According to r²SCAN+D3(BJ), C₄H₂₀B₄F₂N₂O₆ [P1̄, No. 2] (at p = 3 GPa) has a theoretical density of 1.696 g/cm³, a mean nearest-neighbor separation of 1.123 angstrom and a mean distance d_avg of the 3 nearest atoms from the F site of 1.568 angstrom. At the BEEF-vdW level, SrB₂S₄ [Cccm, No. 66] shows an electron effective mass m* of 0.66 m_e. According to HSE06, Sr₅N₂Se₂ [C2/m, No. 12] has a shortest N–X distance (X in the first shell) of 2.489 angstrom and a first-shell N bond distance (max.) of 2.811 angstrom. At the MACE-MPA-0 (machine-learned potential) level, Sc₃PO₂ [C2/c, No. 15] shows a lowest q = 0 optical phonon frequency ν_opt (minus sign if imaginary) of 104.0 cm⁻¹. According to r²SCAN, In₄Ga₂AlP₇ (indium gallium aluminum phosphide) [R3m, No. 160] (+1% [11̄00] uniaxial strain, lateral dimensions fixed) has a directionally averaged hole effective mass (harmonic mean) of 0.228 m_e, a strain-induced change in total energy of 0.905 meV per atom and a uniaxial tensile stress (negative in compression) of 1.315 GPa. At the r²SCAN level, Pd8TeSe [C2] (-1% biaxial strain in the (001) plane) shows a computed energy gap of 0.00 eV. At the PBEsol level, PtBiS [P213] shows a formation energy of -0.36 eV atom⁻¹. At the SG4 level, Ba₂SrWSe₆ (barium strontium tungsten selenide) [C2/m, No. 12] shows an atomic volume of 29.0 Å³ per atom. According to MACE-MPA-0 (machine-learned potential), AcInOSe₂ [P4/nmm, No. 129] (remark: without LO-TO splitting) has a maximum zone-center phonon frequency (no LO-TO splitting) of 432 cm⁻¹. At the r²SCAN level, In2AlPAs2 [P3m1] shows an atomic volume of 25.6 Å³ per atom. According to LDA, intermetallic MgTiCdGa [Pmmm, No. 47] (under biaxial strain of -0.5% in the (010) plane) has an atomic volume of 16.8 Å³ per atom. At the LDA level, intermetallic MgPt₅Al₄ [P4/mmm, No. 123] shows a computed energy gap of 0.00 eV. At the HSE06 level, intermetallic MoCr₇ [I4/mmm, No. 139] (at p = 6 GPa) shows an elastic stiffness c33 of 633.4 GPa, an elastic stiffness c44 of 128.4 GPa, a VRH Poisson's ratio of 0.278, an aggregate compressional wave velocity VP of 8.008 km s⁻¹, a polycrystalline transverse sound velocity of 4.441 km s⁻¹ and a θD from the mean sound velocity of 653.0 K. According to ωB97X, Mg3Cd2HgSe6 [P3m1] (at 2 GPa) has a computed smallest valence-to-conduction band gap at the same k-point of 5.973 eV. At the PBEsol level, intermetallic Ni₅Cu₂ [Immm, No. 71] shows a DOS near EF (about ±0.2 eV) of 1.464 states/eV per atom, a spin polarization near the Fermi level of -73.04 % and a largest on-site spin moment of 0.562 μ_B. According to r²SCAN, KNi₂S₂ (potassium nickel sulfide) [I4/mmm, No. 139] has a DOS near EF (about ±0.2 eV) of 1.127 states/eV per atom, a VRH shear modulus G of 22.19 GPa, a Young's modulus (Voigt–Reuss–Hill average) of 57.39 GPa, an elastic stiffness c11 of 93.85 GPa, an elastic stiffness c12 of 16.72 GPa and an elastic stiffness c13 of 33.79 GPa. According to r²SCAN, intermetallic Pd₃Sn [P6₃/mmc, No. 194] (in the Ag₃Sn lattice) has a DOS near EF (about ±0.2 eV) of 0.410 states/eV per atom. According to SevenNet-l3i5 (machine-learned potential), Cs₃RbIr₂Cl₂Br₁₀ [Pmm2, No. 25] (at p = 4 GPa) has an atomic volume of 28.5 Å³ per atom. According to OFR2, intermetallic Sc₆NiPt₃Cu₆ [P6̄, No. 174] (at p = 6 GPa) has a DOS near EF (about ±0.4 eV) of 0.666 states/eV per atom. According to WC, intermetallic SrZn₃Ga [I4mm, No. 107] (under biaxial strain of +0.75% in the (110) plane) has a DOS near EF (about ±0.2 eV) of 0.434 states/eV per atom, a strain-induced change in total energy of 0.894 meV per atom and a mean in-plane stress (negative in compression) of 0.854 GPa. At the HSE06+D3(BJ) level, HfSnS₂Te₂ [P3̄m1, No. 164] (+2% biaxial strain in (0001), no Poisson relaxation) shows a DOS near EF (about ±0.2 eV) of 0.122 states/eV per atom. According to HSE06, ScBiO₄ (scandium bismuth oxide) [Cmmm, No. 65] (under biaxial strain of -0.5% in the (010) plane) has a computed smallest valence-to-conduction band gap at the same k-point of 1.983 eV, a median energy of optical transitions of 8.791 eV, a strain-induced change in total energy of 1.165 meV per atom and a mean in-plane stress (negative in compression) of -2.499 GPa. At the PBEsol level, Ta4SnC2Se [P-6m2] (+3% uniaxial strain along [1-100]) (remark: doubtful) shows a strain-induced change in total energy of 8.028 meV per atom. At the HSE06+D3 level, N [C222₁, No. 20] (at p = 0.5 GPa) shows an absorption edge at α = 10 μm⁻¹ of 10.20 eV, a spectral reflectance at 589 nm of 2.468 %, a 589 nm refractive index of 1.373, a k at 589 nm of 0.000, a 193 nm refractive index of 1.454 and a k at 193 nm of 0.000. Experimentally, N2 (solid) at ambient pressure has a refractive index of 1.22 (4 K).